{"compound": "InGaZnO4 (amorphous, low density, 4.75 g/cm³)", "system": "In atom (bonded to 5 O at 2.06 to 2.40 Å), quenched sample no. 5, free of defects", "method": "LAK on r2SCAN geometries", "remark": "such values missed their lab check, which had only other elements; a learned potential made the glass", "¹¹⁵In C_Q [MHz]": 159}
{"compound": "a-In–Ga–Zn–O with cation ratio In:Ga:Zn = 2:1:1", "system": "In atom (bonded to 5 O at 2.06 to 2.36 Å), quenched sample no. 2, free of defects", "method": "HSE06 on r2SCAN geometries", "remark": "such values missed their lab check, which had only other elements; a learned potential made the glass", "¹¹⁵In C_Q [MHz]": 257}
{"compound": "amorphous In-Zn oxide (In:Zn = 1:1)", "system": "In atom (bonded to 5 O at 2.09 to 2.22 Å), defect-free, quenched sample 1", "method": "r2SCAN", "remark": "such values missed their lab check, which had only other elements; a learned potential made the glass; the sign means little, as η is near 1", "¹¹⁵In C_Q [MHz]": -177, "asymmetry parameter η of the electric field gradient tensor": 0.93}
{"compound": "amorphous In-Zn-O with In:Zn = 2:1", "system": "In atom (bonded to 5 O at 2.08 to 2.26 Å), quenched sample no. 2, free of defects", "method": "HSE06 on r2SCAN geometries", "remark": "such values missed their lab check, which had only other elements; a learned potential made the glass", "¹¹⁵In C_Q [MHz]": 136}
{"compound": "a-In–Ga–Zn–O with cation ratio In:Ga:Zn = 2:1:2", "system": "In atom (bonded to 5 O at 2.03 to 2.23 Å), quenched sample no. 4, free of defects", "method": "r2SCAN", "remark": "such values missed their lab check, which had only other elements; a learned potential made the glass", "¹¹⁵In C_Q [MHz]": -159, "asymmetry parameter η of the electric field gradient tensor": 0.37}
{"compound": "a-In–Ga–Zn–O with cation ratio In:Ga:Zn = 3:1:1", "system": "In atom (bonded to 5 O; to 6 O without the defect; 2.50 Å from the defect) at an O vacancy holding one H (charge +1; as H on metal; the missing O was bonded to 3 In and 1 Ga; nearest metals Ga at 2.0 Å, In at 2.3 Å, In at 2.4 Å, In at 2.5 Å and In at 2.9 Å)", "method": "r2SCAN", "remark": "such values missed their lab check, which had only other elements; a learned potential made the glass", "¹¹⁵In C_Q [MHz]": -198, "asymmetry parameter η of the electric field gradient tensor": 0.41}
{"compound": "amorphous In-Ga-Zn oxide (In:Ga:Zn = 2:2:1)", "system": "In atom (bonded to 6 O at 2.09 to 2.40 Å), defect-free, quenched sample 4", "method": "r2SCAN with semicore states", "remark": "such values missed their lab check, which had only other elements; a learned potential made the glass", "¹¹⁵In C_Q [MHz]": 381}
{"compound": "a-In–Ga–Zn–O with cation ratio In:Ga:Zn = 4:1:1", "system": "In atom (bonded to 6 O at 2.08 to 2.41 Å), quenched sample no. 3, free of defects", "method": "r2SCAN with semicore states", "remark": "such values missed their lab check, which had only other elements; a learned potential made the glass", "¹¹⁵In C_Q [MHz]": -131}
{"compound": "amorphous In-Ga oxide (In:Ga = 2:1)", "system": "In atom (bonded to 6 O; 2.38 Å from the defect) at interstitial H (charge +1; as a hydroxyl; nearest metals In at 2.4 Å, In at 2.6 Å, In at 2.7 Å, In at 2.7 Å and Ga at 2.9 Å)", "method": "HSE06 on r2SCAN geometries", "remark": "such values missed their lab check, which had only other elements; a learned potential made the glass; the sign means little, as η is near 1", "¹¹⁵In C_Q [MHz]": -93}
{"compound": "amorphous In-Zn-O with In:Zn = 5:1", "system": "In atom (bonded to 6 O at 2.09 to 2.42 Å), quenched sample no. 1, free of defects", "method": "r2SCAN", "remark": "such values missed their lab check, which had only other elements; a learned potential made the glass; the sign means little, as η is near 1", "¹¹⁵In C_Q [MHz]": 111, "asymmetry parameter η of the electric field gradient tensor": 0.92}
{"compound": "a-In–Ga–Zn–O with cation ratio In:Ga:Zn = 3:2:1", "system": "In atom (with a share of the trapped electrons; neighbours O at 2.10, 2.25, 2.27 and 2.29 Å; nearest metal Ga at 2.88 Å; 1.88 Å from the defect) at an O vacancy (charge 0; the missing O was bonded to 2 In and 2 Ga; nearest metals In at 1.9 Å, Ga at 2.2 Å, In at 2.3 Å, Ga at 2.4 Å and In at 2.9 Å)", "method": "LAK on r2SCAN geometries", "remark": "such values missed their lab check, which had only other elements; a learned potential made the glass", "¹¹⁵In C_Q [MHz]": -331, "asymmetry parameter η of the electric field gradient tensor": 0.72}
{"compound": "a-In–Ga–Zn–O with cation ratio In:Ga:Zn = 10:1:1", "system": "In atom (bonded to 6 O; 3.43 Å from the defect) at an O vacancy (charge 0; the missing O was bonded to 2 In and 1 Zn; nearest metals In at 1.7 Å, In at 1.9 Å, Zn at 2.1 Å, In at 3.4 Å and In at 3.5 Å)", "method": "r2SCAN", "remark": "such values missed their lab check, which had only other elements; a learned potential made the glass; it may ionize in a larger cell", "¹¹⁵In C_Q [MHz]": -272, "asymmetry parameter η of the electric field gradient tensor": 0.51}
{"compound": "a-In–Ga–Zn–O with cation ratio In:Ga:Zn = 5:1:6", "system": "In atom (bonded to 5 O at 2.08 to 2.26 Å), quenched sample no. 2, free of defects", "method": "r2SCAN", "remark": "such values missed their lab check, which had only other elements; a learned potential made the glass", "¹¹⁵In C_Q [MHz]": 222, "asymmetry parameter η of the electric field gradient tensor": 0.52}
{"compound": "amorphous In-Ga oxide (In:Ga = 3:1)", "system": "In atom (bonded to 6 O; to 5 O without the defect; 2.79 Å from the defect) at interstitial H (charge +1; as a hydroxyl; nearest metals Ga at 2.3 Å, In at 2.6 Å, In at 2.8 Å, In at 3.0 Å and In at 3.0 Å)", "method": "LAK on r2SCAN geometries", "remark": "such values missed their lab check, which had only other elements; a learned potential made the glass", "¹¹⁵In C_Q [MHz]": -162}
{"compound": "a-In–Ga–Zn–O with cation ratio In:Ga:Zn = 1:4:1", "system": "In atom (neighbours O at 2.09, 2.17, 2.21, 2.31 and 2.32 Å; H at 1.86 Å; nearest metal Ga at 2.91 Å; 1.86 Å from the defect) at interstitial H (charge -1; as H on metal; nearest metals In at 1.9 Å, In at 2.0 Å, Zn at 2.8 Å, In at 2.9 Å and Ga at 3.2 Å)", "method": "HSE06 on r2SCAN geometries", "remark": "such values missed their lab check, which had only other elements; a learned potential made the glass; usually not the lowest form at this charge; the sign means little, as η is near 1", "¹¹⁵In C_Q [MHz]": -212, "asymmetry parameter η of the electric field gradient tensor": 0.95}
{"compound": "amorphous In-Ga-O with In:Ga = 1:1", "system": "In atom (bonded to 5 O and 1 H; to 6 O without the defect; 1.97 Å from the defect) at an O vacancy holding two H (charge 0; as two H on metals; the missing O was bonded to 1 In and 2 Ga; nearest metals Ga at 1.8 Å, In at 2.1 Å, Ga at 2.9 Å, Ga at 3.0 Å and Ga at 3.3 Å)", "method": "LAK on r2SCAN geometries", "remark": "such values missed their lab check, which had only other elements; a learned potential made the glass; includes a lasting rearrangement of the glass; the sign means little, as η is near 1", "¹¹⁵In C_Q [MHz]": -205}
{"compound": "a-In–Ga–Zn–O with cation ratio In:Ga:Zn = 4:2:3", "system": "In atom (bonded to 5 O at 2.08 to 2.17 Å), quenched sample no. 2, free of defects", "method": "LAK on r2SCAN geometries", "remark": "such values missed their lab check, which had only other elements; a learned potential made the glass", "¹¹⁵In C_Q [MHz]": 273}
{"compound": "a-In–Ga–Zn–O with cation ratio In:Ga:Zn = 1:2:1", "system": "In atom (bonded to 6 O at 2.11 to 2.35 Å), quenched sample no. 1, free of defects", "method": "r2SCAN with semicore states", "remark": "such values missed their lab check, which had only other elements; a learned potential made the glass", "¹¹⁵In C_Q [MHz]": 228}
{"compound": "amorphous In-Ga-Zn oxide (In:Ga:Zn = 1:3:2)", "system": "In atom (with a share of the trapped electrons; neighbours O at 2.13, 2.17 and 2.17 Å; nearest metal Ga at 2.63 Å; 3.52 Å from the defect) at interstitial H (charge -1; as a hydroxyl; nearest metals Zn at 2.6 Å, Ga at 2.6 Å, Ga at 2.7 Å, In at 3.3 Å and In at 3.3 Å)", "method": "r2SCAN", "remark": "such values missed their lab check, which had only other elements; a learned potential made the glass; metals trap two of the electrons, and in HSE06 such forms are almost never as stable as charge +1", "¹¹⁵In C_Q [MHz]": -337, "asymmetry parameter η of the electric field gradient tensor": 0.76}
{"compound": "amorphous In-Zn-O with In:Zn = 1:2", "system": "In atom (bonded to 5 O; 3.56 Å from the defect) at interstitial H (charge -1; as a hydroxyl; nearest metals Zn at 2.3 Å, Zn at 2.6 Å, Zn at 2.6 Å, Zn at 2.6 Å and Zn at 2.7 Å)", "method": "r2SCAN", "remark": "such values missed their lab check, which had only other elements; a learned potential made the glass; it may ionize in a larger cell; metals trap two of the electrons, and in HSE06 such forms are almost never as stable as charge +1; the sign means little, as η is near 1", "¹¹⁵In C_Q [MHz]": 154, "asymmetry parameter η of the electric field gradient tensor": 0.91}
{"compound": "a-In–Ga–Zn–O with cation ratio In:Ga:Zn = 5:1:3", "system": "In atom (bonded to 5 O; 3.59 Å from the defect) at an O vacancy holding one H (charge +1; as H on metal; the missing O was bonded to 3 In and 1 Ga; nearest metals Ga at 1.8 Å, In at 2.2 Å, In at 2.3 Å, In at 2.3 Å and In at 3.4 Å)", "method": "LAK on r2SCAN geometries", "remark": "such values missed their lab check, which had only other elements; a learned potential made the glass", "¹¹⁵In C_Q [MHz]": -344}